First-principles data

bare CoSi2(111), ending in a Si-Co-Si trilayer, surface Si atom (bonded to 3 Co and Si, and to N of the adsorbate; 0.1 Å above the adsorbate-free surface's top heavy atom) beside reacted SiH(NMe2)3 (split into C6H18N3Si (on Co and Si) and H (on Co)), coverage 0.91 per nm²
functional: r2SCAN+rVV10
remark: other products may be lower
shortest bond length Si-Co: 2.26 Å
longest bond length Si-Co: 2.29 Å
bond length Si-Si: 2.59 Å
bond length Si-N (to the adsorbate): 2.01 Å